Computed values

Within r2SCAN+U shifted to the HSE06 gap, A-site-ordered spinel Cr₄FeLiO₈ is found to have a threshold energy for direct absorption of 10 per micrometer of 3.21 eV, a 589 nm absorption coefficient due to k-conserving transitions of 0.00 per μm and a η_max of an ideal 0.5 μm thick solar cell (direct transitions only) of 5.4 %.
cubic ScKFr₂Cl₆ in Fm-3m, No. 225 was studied in r2SCAN+rVV10 shifted to the HSE06 gap, where its threshold energy for direct absorption of 10 per micrometer equals 5.99 eV, its 589 nm absorption coefficient due to k-conserving transitions equals 0.00 per μm and its η_max of an ideal 0.5 μm thick solar cell (direct transitions only) equals 0.0 %.
Within r2SCAN shifted to the HSE06 gap + spin-orbit coupling, elpasolite Cs2NaBiF6 in Fm-3m is found to have a threshold energy for direct absorption of 10 per micrometer of 5.56 eV, a 589 nm absorption coefficient due to k-conserving transitions of 0.00 per μm and a η_max of an ideal 0.5 μm thick solar cell (direct transitions only) of 0.0 %.
orthorhombic RhK₂S₂ in Immm, No. 71 was studied in r2SCAN shifted to the HSE06 gap, where its threshold energy for direct absorption of 10 per micrometer equals 1.57 eV.
Within r2SCAN shifted to the HSE06 gap, cubic AgNaCs₂F₆ in Fm-3m, No. 225 is found to have a threshold energy for direct absorption of 10 per micrometer of 3.08 eV, a 589 nm absorption coefficient due to k-conserving transitions of 0.00 per μm and a η_max of an ideal 0.5 μm thick solar cell (direct transitions only) of 3.8 %.
Within r2SCAN shifted to the HSE06 gap, cubic Sc₅Gd₃O₁₂ in Ia-3d, No. 230 is found to have a threshold energy for direct absorption of 10 per micrometer of 6.23 eV, a 589 nm absorption coefficient due to k-conserving transitions of 0.00 per μm and a η_max of an ideal 0.5 μm thick solar cell (direct transitions only) of 0.0 %.